| crystal | symmetry | theory | result |
|---|---|---|---|
| HfVMo intermetallic | Imma, orthorhombic | r2SCAN | V/N 17 Å³ per atom |
| ordered Mg0.2Cd0.8O | I-4, tetragonal | r2SCAN | B_0 111 GPa |